Computed values

Pt3Cu4 in I4/mmm, (001) surface plane, 12.1 Å film by SevenNet-0 (machine-learned potential) => E_surf 1.56 J/m2